crystal; space group; case; theory; zero-phonon transition energy for electron capture by the q = -3 defect [eV]; dFC (electron capture, initial charge state -3) [eV]; mean phonon energy ħω for electron capture at q = -3 [meV]; HR factor S, lower limit (e⁻ capture, charge state -3); classical electron capture barrier ΔEb (initial charge -3) [eV]; peak emission energy Eem for electron capture at charge -3 (if radiative) [eV]
TiGeO4; P21/c; Ti vacancy; r2SCAN with HSE06 band edges; 2.11; 0.94; 58; 16.1; 0.37; 1.17